compound & space group & method & mean Bader charge (Np) [e] & mean Bader charge (Mo) [e] & mean Bader charge (C) [e] \\
\hline
NpMoC$_2$ & No. 62 & r2SCAN meta-GGA & 1.75 & 1.31 & -1.53 \\